First-principles data

| crystal | case | functional | remark | result |
|---|---|---|---|---|
| a-HfO₂ (6.7 OH/nm²) | reaction [C6H6N]* + HfCpCl3 → Cl* + [C6H6N]Hf(C5H5)Cl2 (HfCpCl3 = trichloro(cyclopentadienyl)hafnium) at a full inhibitor layer of aniline (bound by aniline + OH* → C6H6N* + H2O; 4.2 per nm²), 10 Pa gas pressure, 1.19 nm² cell | transition-state theory on rev-vdW-DF2//r²SCAN+rVV10 | not checked against measurements; one patch of a glass that a learned potential made; with estimated vibrations | log10(r_net / s⁻¹) per site at 150 °C, competing reactions neglected -14.4; log10(r_net / s⁻¹) per site at 250 °C, competing reactions neglected -12.2; log10(r_net / s⁻¹) per site at 350 °C, competing reactions neglected -10.6 |
| pristine Ru(0001) | HfCl4 adsorbed on a full inhibitor layer of 1-hexene (bound by BuCHCH2 → C6H11* + ½ H2; 4.4 per nm²), less one molecule per cell,, 10 Pa gas pressure, 1.57 nm² cell | transition-state theory on r²SCAN+rVV10 | not checked against measurements; it binds more strongly between the inhibitors; rates may be too high at low temperature; with estimated vibrations | lg θeq for molecular adsorption at 250 °C, with no reactions considered -6.4 |
| wurtzite CoO(0001) with 5.7 bridging OH per nm² (a model of cobalt's native oxide) | reaction O-H* + Hf(NMe2)4 → O-Hf(NMe2)3* + HNMe2 (Hf(NMe2)4 = tetrakis(dimethylamido)hafnium) at a full inhibitor layer of butylphosphonic acid (bound by BuPO3H2 → PC4H10O3* + H*; 2.8 per nm²), 1.40 nm² cell, gas at 10 Pa | transition-state theory on HSE06-D3(BJ)//r²SCAN+rVV10 | not checked against measurements; a product has no bond to the surface, and might desorb; a surface atom is drawn up, over an unknown barrier; an unconfirmed saddle; other bonds change too; the true top may be higher; with estimated vibrations | log10(r_net / s⁻¹) per site at 150 °C, competing reactions neglected 3.7; log10(r_net / s⁻¹) per site at 250 °C, competing reactions neglected 2.1; log10(r_net / s⁻¹) per site at 350 °C, competing reactions neglected 0.9 |
| clean distorted cubic-phase TaN(100) | reaction [C2H5O]* + Hf(NMe2)4 → NMe2* + [C2H5O]Hf(NMe2)3 (Hf(NMe2)4 = tetrakis(dimethylamido)hafnium) at a full inhibitor layer of ethanol (bound by EtOH → C2H5O* + ½ H2; 7.8 per nm²), less one molecule per cell,, 10 Pa gas pressure, 1.54 nm² cell | transition-state theory on optB88-vdW//r²SCAN+rVV10 | not checked against measurements; a structure isn't fully relaxed; from a constrained structure, not a true saddle; its electronic state is in doubt; the ideal slab's distortion is peculiar to this cell; with estimated vibrations | log10 of the forward rate constant from the adsorbed state (s⁻¹) at 250 °C -41.8 |
| tungsten (110) surface with an ordered (2×1) oxygen adlayer in three-fold hollows at half-monolayer coverage | reaction MoO2Cl2 → MoO2Cl* + Cl* at a full inhibitor layer of (dimethylamino)trimethylsilane (bound by SiMe3(NMe2) → SiC3H9* + C2H6N*; 1.2 per nm²), slab cell with a surface area of 1.70 nm² | r²SCAN+rVV10 | an unconfirmed saddle | QTAIM charge of the reacting W atom at the transition state 0.46 e; QTAIM charge of the reacting Mo atom at the transition state 1.85 e; QTAIM charge of the reacting Cl atom at the transition state -0.60 e |
| SiOCH model surface of methylated a-SiO₂ (2.8 Si-CH₃/nm², 1.4 OH/nm²) | reaction O-H* + Al(iBu)3 → O-Al(iBu)2* + isobutane (Al(iBu)3 = triisobutylaluminium) at a full inhibitor layer of (dimethylamino)trimethylsilane (bound by SiMe3(NMe2) + H* → SiC3H9* + C2H7N; 0.7 per nm²), 10 Pa gas pressure, 1.45 nm² cell | transition-state theory on ωB97M-V//r²SCAN+rVV10 | not checked against measurements; one patch of a glass that a learned potential made; the slab may have a lower form; with estimated vibrations | kB T² d ln k/dT for the reaction from the adsorbed state at 250 °C 1.50 eV; log10 of the forward rate constant from the adsorbed state (s⁻¹) at 250 °C -2.8; log10(k_rev/s⁻¹) at 250 °C -11.8; log10[k_des(product) (s⁻¹)] at 250 °C 12.7; base-10 logarithm of the reactive sticking coefficient, 250 °C -14.0 |
| a-Al₂O₃ (7.2 OH/nm²) | reaction [C8H17O3P]H* + MoO2Cl2 → [C8H17O3P]MoO2Cl* + HCl at a full inhibitor layer of octylphosphonic acid (bound by OctPO3H2 → OctPO3H2*; 4.5 per nm²), less one molecule per cell,, 10 Pa gas pressure, 1.11 nm² cell | transition-state theory on rev-vdW-DF2//r²SCAN+rVV10 | not checked against measurements; from a constrained structure, not a true saddle; one patch of a glass that a learned potential made; the products lie above the transition state; the reference layer relaxed to a lower form; the slab has a lower form; with estimated vibrations | kB T² d ln k/dT for the reaction from the adsorbed state at 400 °C 0.50 eV; log10 of the forward rate constant from the adsorbed state (s⁻¹) at 400 °C 9.5; base-10 logarithm of the reactive sticking coefficient, 400 °C -4.7 |
| disordered RuO₂/Ru(0001) with 3.8 OH nm⁻², a stand-in for ruthenium's native oxide | reaction MoF6 → MoF5* + F*, slab cell with a surface area of 1.57 nm² | RPBE//r²SCAN+rVV10 | not checked against measurements; a structure isn't fully relaxed; its electronic state is in doubt; one patch of a glass that a learned potential made | ΔE_rxn (separated reactants → adsorbed products) 0.78 eV |
| pristine TiN(100) | reaction Mo(CO)6 → Mo(CO)5* + CO* at a full inhibitor layer of hexanethiol (bound by HexSH → C6H13S* + ½ H2; 5.6 per nm²), slab cell with a surface area of 1.78 nm² | optB88-vdW//r²SCAN+rVV10 | not checked against measurements; from a constrained structure, not a true saddle; its electronic state is in doubt | ETS − E(separated reactants) 8.23 eV; energy barrier with respect to the adsorbed state 8.66 eV; inhibitor-induced shift in transition-state energy (inhibited minus uninhibited surface, each at its best site) 9.05 eV |
| amorphous Si₂N₂O slab bearing NH₂ (1.7 nm⁻²), OH (3.4 nm⁻²) and NH (3.4 nm⁻²) | (1-ethyl-1,4-cyclohexadiene)(ethylbenzene)ruthenium adsorbed, slab cell with a surface area of 1.18 nm² | r²SCAN+rVV10 | one patch of a glass that a learned potential made; the slab has a lower form | shortest adsorbate–surface C–H distance (C of the adsorbate, H of the surface) 2.25 Å; percentage elongation of the most stretched Ru-C bond of the adsorbate 3 %; net Bader charge of the adsorbed molecule 0.01 e |
| Si(100)-(2×1):OH,H (one pair per dimer, OH confined to one side of the dimer row) | reaction Si-H* + Hf(NEtMe)4 → Si-Hf(NEtMe)3* + HNEtMe (Hf(NEtMe)4 = tetrakis(ethylmethylamido)hafnium), slab cell with a surface area of 1.18 nm² | rev-vdW-DF2//r²SCAN+rVV10 | not checked against measurements | ΔE_rxn (separated reactants → adsorbed products) -0.46 eV; reaction energy from the separated reactants to the separated products -0.19 eV; desorption energy of the gaseous by-product 0.27 eV |
| pristine Mo(110) | reaction MoF6 → MoF4* + F* + F* at a full inhibitor layer of butanal (bound by butanal → C4H7O* + ½ H2; 5.9 per nm²), 10 Pa gas pressure, 1.54 nm² cell | transition-state theory on optB88-vdW//r²SCAN+rVV10 | not checked against measurements; each molecule is taken to wait as the bound ion; from a constrained structure, not a true saddle; the adsorbed precursor is ionized, so this holds only at about one per cell; the inhibitors move aside, over an unknown barrier; the top may be a constrained point on the way into the layer; with estimated vibrations | log10(r_net / s⁻¹) per site at 250 °C, competing reactions neglected -7.0; log10(r_net / s⁻¹) per site at 400 °C, competing reactions neglected -3.4; log10(r_net / s⁻¹) per site at 550 °C, competing reactions neglected -2.5 |
| hydrogen-passivated Si₀.₅Ge₀.₅(100)-(2×1) surface with a single H on every dimer atom | reaction Ge-H* + Hf(NEtMe)4 → Ge-Hf(NEtMe)3* + HNEtMe (Hf(NEtMe)4 = tetrakis(ethylmethylamido)hafnium), slab cell with a surface area of 1.22 nm² | r²SCAN+rVV10 | not checked against measurements; one random arrangement of the alloy | ΔE_rxn (separated reactants → adsorbed products) -1.04 eV; reaction energy from the separated reactants to the separated products -0.42 eV; desorption energy of the gaseous by-product 0.62 eV |
| hydroxylated h-La₂O₃(0001) with 10.0 OH nm⁻² | tetrakis(dimethylamido)hafnium adsorbed on a full inhibitor layer of butanethiol (bound by BuSH + OH* → C4H9S* + H2O; 5.8 per nm²), less one molecule per cell,, slab cell with a surface area of 1.20 nm² | transition-state theory on HSE06-D3(BJ)//r²SCAN+rVV10 | not checked against measurements; the slab has a lower form; the surface has many forms, and lower ones may exist; with estimated vibrations | lg(k_des/s⁻¹), molecular desorption, T = 150 °C 11.6; lg(k_des/s⁻¹), molecular desorption, T = 250 °C 13.0 |
| pristine Cu(111) | reaction [C7H7N]H* + Ru(EtCp)2 → [C7H7N]Ru(EtCp)* + EtCpH (Ru(EtCp)2 = bis(ethylcyclopentadienyl)ruthenium) at a full inhibitor layer of p-toluidine (bound by toluidine → C7H8N* + ½ H2; 4.0 per nm²), less one molecule per cell,, slab cell with a surface area of 1.48 nm² | rev-vdW-DF2//r²SCAN+rVV10 | not checked against measurements; a spectator ligand has slipped on or left its metal | ΔE_rxn (separated reactants → adsorbed products) 1.32 eV |
| amorphous Si₃N₄ surface with 4.3 F atoms and 4.3 NH groups per nm² | reaction N-H* + Mo(PhEt)2 → N-Mo(PhEt)(PhEt·H)* (Mo(PhEt)2 = bis(ethylbenzene)molybdenum), slab cell with a surface area of 1.16 nm² | rev-vdW-DF2//r²SCAN+rVV10 | r2SCAN+rVV10 missed its lab check on barriers; a lower path may exist; a structure isn't fully relaxed; its edge-sharing tetrahedra may be unusually reactive; one patch of a glass that a learned potential made; the slab has a lower form | ETS − E(separated reactants) 1.18 eV |